compound	symmetry	case	method	result
TiNi2Te3	No. 11	point defect Hf_{Ti}, 1 out of 4	DFT (LDA)	density of electronic states g(E) within roughly 0.4 eV on either side of the Fermi level 0.797 states/eV per atom
Y6Ag4AlGa	No. 139	-	PET-OMat-S (machine-learned potential)	bulk modulus B0 64 GPa